Calculated properties

| Formula | System | Method | Remark | Result |
|---|---|---|---|---|
| non-crystalline Al2O3 with 7.2 surface OH groups per square nanometer | reaction C6H15OSi* + H2 → C6H16OSi + H* at a full inhibitor layer of butyl(dimethylamino)dimethylsilane (bound by SiMe2(nBu)(NMe2) + H* → SiC6H15* + C2H7N; 2.7 per nm²), cell footprint 1.11 nm² | HSE06-D3(BJ)//r2SCAN+rVV10 | r2SCAN+rVV10 missed its lab check on layers' densities and losses; one patch of a glass that a learned potential made; the slab has a lower form | activation barrier from the adsorbed state 1.83 eV; ΔE_TS (vs. separated reactants) 1.75 eV; ΔE, separated reactants → adsorbed products 1.70 eV; ΔE_r for non-interacting reactants going to non-interacting products 2.22 eV; gaseous product desorption energy 0.52 eV |
| hydroxylated monoclinic ZrO2(-111) with 4.5 bridging OH nm⁻² | reaction O-H* + Ru(C6H6)(chd) → O-Ru(C6H6)(chd·H)* (Ru(C6H6)(chd) = (benzene)(1,3-cyclohexadiene)ruthenium), cell footprint 1.33 nm² | optB88-vdW//r2SCAN+rVV10 | r2SCAN+rVV10 missed its lab check on barriers; a lower path may exist; the saddle may be that of another motion | activation barrier from the adsorbed state 1.06 eV; ΔE_TS (vs. separated reactants) 0.04 eV |
| amine-functionalized monoclinic HfO2(001) bearing 3.8 bridging NH2 and 3.8 bridging OH groups per square nanometer | reaction N-H* + Ru(EtCp)2 → N-Ru(EtCp)* + EtCpH (Ru(EtCp)2 = bis(ethylcyclopentadienyl)ruthenium), cell footprint 1.06 nm² | r2SCAN+rVV10 | this method missed its lab check on barriers; crowded by its periodic images; the slab has a lower form | activation barrier from the adsorbed state 2.57 eV |
| β-Si3N4(0001) with 6.0 OH and 6.0 NH per nm², carrying the product of O-H* + Mo(NtBu)2(NMe2)2 → O-Mo(NtBu)2(NMe2)* + HNMe2 | reaction Mo(NtBu)2(NMe2)* + H2 → MoH(NtBu)(NHtBu)(NMe2)*, 1.50 nm² cell | HSE06-D3(BJ)//r2SCAN+rVV10 | not checked against measurements; a lower path may exist; the precursor's own reaction is doubtful; the slab has a lower form | activation barrier from the adsorbed state 1.58 eV; ΔE_TS (vs. separated reactants) 1.43 eV |
| clean TiC(100) | reaction C4H9S* → C4H9* + S* at a full inhibitor layer of butanethiol (bound by BuSH → C4H9S* + H*; 2.5 per nm²), cell footprint 1.21 nm² | rev-vdW-DF2//r2SCAN+rVV10 | r2SCAN+rVV10 missed its lab check on layers' densities and losses | activation energy 0.70 eV |
| bare Co(0001) | reaction Mo(NtBu)2(NMe2)2 → Mo(NtBu)2(NMe2)* + NMe2* (Mo(NtBu)2(NMe2)2 = bis(tert-butylimido)bis(dimethylamido)molybdenum), 1.47 nm² cell | RPBE//r2SCAN+rVV10 | r2SCAN+rVV10 missed its lab check on barriers; from a constrained structure, not a true saddle | activation barrier from the adsorbed state 0.35 eV; ΔE_TS (vs. separated reactants) 1.57 eV |
| bare TaN(100), cubic phase, distorted | reaction [C4H9O3P]H* + MoCl5 → [C4H9O3P]MoCl4* + HCl at a full inhibitor layer of butylphosphonic acid (bound by BuPO3H2 → PC4H10O3* + ½ H2; 5.2 per nm²), less one molecule per cell,, cell footprint 1.54 nm² | rev-vdW-DF2//r2SCAN+rVV10 | not checked against measurements; a structure isn't fully relaxed; from a constrained structure, not a true saddle; the adsorbed precursor is ionized, so this holds only at about one per cell; the ideal slab's distortion is peculiar to this cell; the reference layer relaxed to a lower form; the true top may be higher | activation barrier from the adsorbed state 2.63 eV |
| TiN(111), with a full layer of O in the places of the next N, and H on one O in three, carrying the product of O-H* + RuCpEt(CO)2 → O-RuEt(CO)2* + CpH | reaction RuEt(CO)2* + H2 → RuH(CO)2* + C2H6, 0.93 nm² cell | r2SCAN+rVV10 | not checked against measurements; a higher saddle may lie on the way; the precursor's own reaction is doubtful | activation barrier from the adsorbed state 1.25 eV; ΔE_TS (vs. separated reactants) 1.14 eV |
| bare Mo(110) | reaction Ru(acac)2(CO)2 → Ru(acac)(CO)2* + acac* (Ru(acac)2(CO)2 = bis(acetylacetonato)dicarbonylruthenium), 1.54 nm² cell | r2SCAN+rVV10 | this method missed its lab check on barriers; a higher saddle may lie on the way; a lower path may exist; a structure isn't fully relaxed; an unconfirmed saddle; the adsorbed molecule has a nearly broken bond; the saddle may be that of another motion | activation barrier from the adsorbed state 0.06 eV |
| Ge(100)-2×1:H, with a single H on every dimer atom | reaction Ge-H* + SiHCl3 → Ge-SiHCl2* + HCl, cell footprint 1.28 nm² | ωB97M-V//r2SCAN+rVV10 | r2SCAN+rVV10 missed its lab check on barriers | activation barrier from the adsorbed state 1.99 eV; ΔE_TS (vs. separated reactants) 1.56 eV |
| Si0.5Ge0.5(100)-2×1 surface with one hydrogen atom bonded to each end of every dimer | reaction MoCl5 → MoCl5* (in which the surface's Si-Ge bond parts), cell footprint 1.22 nm² | optB88-vdW//r2SCAN+rVV10 | r2SCAN+rVV10 missed its lab check on barriers; a structure isn't fully relaxed; one random arrangement of the alloy; other bonds change too | activation barrier from the adsorbed state 0.95 eV; ΔE_TS (vs. separated reactants) -0.03 eV |
| w-CoO(0001) with a bridging OH density of 5.7 × 10¹⁴ cm⁻² (Co native oxide model) | reaction O-H* + Ru(cymene)(chd) → O-Ru(chd)(cymene·H)* (Ru(cymene)(chd) = (1,3-cyclohexadiene)(p-cymene)ruthenium), cell footprint 1.40 nm² | optB88-vdW//r2SCAN+rVV10 | r2SCAN+rVV10 missed its lab check on barriers; a lower path may exist; this method nearly closes the oxide's gap | activation barrier from the adsorbed state 1.64 eV; ΔE_TS (vs. separated reactants) 0.32 eV |
| dried amorphous SiO2, with strained, exposed Si and 1.4 free OH per nm² | reaction O-H* + Hf(MeCp)2Me(OMe) → O-Hf(MeCp)2Me* + MeOH (Hf(MeCp)2Me(OMe) = methoxo(methyl)bis(methylcyclopentadienyl)hafnium), 1.45 nm² cell | HSE06-D3(BJ)//r2SCAN+rVV10 | r2SCAN+rVV10 missed its lab check on barriers; one patch of a glass that a learned potential made; the slab has a lower form | activation barrier from the adsorbed state 1.48 eV; ΔE_TS (vs. separated reactants) -0.76 eV |
| clean (110) surface of tungsten | reaction Hf(NMe2)4 → Hf(NMe2)3* + NMe2* (Hf(NMe2)4 = tetrakis(dimethylamido)hafnium) at a full inhibitor layer of (dimethylamino)dimethyl(octyl)silane (bound by SiMe2(nOct)(NMe2) → SiC11H26N* + CH3*; 1.3 per nm²), cell footprint 1.48 nm² | optB88-vdW//r2SCAN+rVV10 | not checked against measurements; an unconfirmed saddle; its electronic state is in doubt; the inhibitors move aside, over an unknown barrier | activation barrier from the adsorbed state 2.09 eV |
| amorphous WO3 with 4.1 OH per nm² (a model of tungsten's native oxide), carrying the product of O-H* + Ru(acac)3 → O-Ru(acac)2* + Hacac | reaction Ru(acac)2* + H2 → RuH(acac)* + Hacac, cell footprint 1.46 nm² | r2SCAN+rVV10 | not checked against measurements; an approximate top, which may be no true saddle; an unconfirmed saddle; one patch of a glass that a learned potential made; the precursor's own reaction is doubtful | activation barrier from the adsorbed state 1.44 eV; ΔE_TS (vs. separated reactants) 1.34 eV |
| a-TiO2 (4.1 OH/nm²) bearing O-Ru(EtCp)* formed by O-H* + Ru(EtCp)(NC4H4) → O-Ru(EtCp)* + C4H4NH | reaction Ru(EtCp)* + H2 → RuH* + EtCpH, cell footprint 1.46 nm² | r2SCAN+rVV10 | not checked against measurements; from a constrained structure, not a true saddle; one patch of a glass that a learned potential made | activation barrier from the adsorbed state 1.67 eV; ΔE_TS (vs. separated reactants) 1.39 eV |
| bare Cu(110) | reaction MoCl5 → MoCl4* + Cl*, 1.08 nm² cell | r2SCAN+rVV10 | this method missed its lab check on barriers; the saddle may be that of another motion | activation barrier from the adsorbed state 0.29 eV; ΔE_TS (vs. separated reactants) -4.92 eV |
| clean (0001) surface of ruthenium | reaction Hf(OiPr)4 → C12H27HfO4* + H* (by C-H scission; Hf(OiPr)4 = tetraisopropoxohafnium) at a full inhibitor layer of (dimethylamino)trimethylsilane (bound by SiMe3(NMe2) → SiC5H14N* + ½ H2; 1.9 per nm²), cell footprint 1.57 nm² | optB88-vdW//r2SCAN+rVV10 | not checked against measurements; an unconfirmed saddle; the inhibitors move aside, over an unknown barrier | activation barrier from the adsorbed state 0.92 eV |
| Si(100)-2×1:H, with a single H on every dimer atom | reaction NiCp2 → NiC10H10* (in which the surface's Si-Si bond parts; NiCp2 = bis(cyclopentadienyl)nickel), cell footprint 1.18 nm² | r2SCAN+rVV10 | this method missed its lab check on barriers; a spin crossing wasn't calculated; its electronic state is in doubt | activation barrier from the adsorbed state 1.75 eV; ΔE_TS (vs. separated reactants) 1.26 eV |
| bare NiSi(010) surface, indexed in Pnma with b as the shortest axis | reaction Hf(NMe2)4 → Hf(NMe2)3* + NMe2* (with further changes of bonds; Hf(NMe2)4 = tetrakis(dimethylamido)hafnium), cell footprint 1.13 nm² | RPBE//r2SCAN+rVV10 | r2SCAN+rVV10 missed its lab check on barriers; a lower path may exist; crowded by its periodic images; other bonds change too; the slab has a lower form | activation barrier from the adsorbed state 1.18 eV; ΔE_TS (vs. separated reactants) 1.07 eV |
| amorphous Ta2O5 with adsorbed O-Mo(PhEt)(PhEt·H)* (OH density 4.7 per nm²) from the addition of bis(ethylbenzene)molybdenum to O-H* with no gas-phase byproduct | reaction Mo(PhEt)(PhEt·H)* + H2 → MoH(PhEt)* + PhEt·H2, cell footprint 1.27 nm² | r2SCAN+rVV10 | not checked against measurements; a lower path may exist; a structure isn't fully relaxed; includes a rearrangement of the surface; one patch of a glass that a learned potential made; the precursor's own reaction is doubtful; the reference surface isn't in its lowest form; the saddle may be that of another motion; the slab has a lower form; the surface rearranged as it relaxed | activation barrier from the adsorbed state 1.05 eV |
| bare Pt(111) | reaction C2H3O2* → CH3* + CO2 at a full inhibitor layer of acetic acid (bound by AcOH → C2H3O2* + ½ H2; 7.2 per nm²), 1.67 nm² cell | r2SCAN+rVV10 | this method missed its lab check on layers' densities and losses; a higher saddle may lie on the way | activation energy 2.53 eV |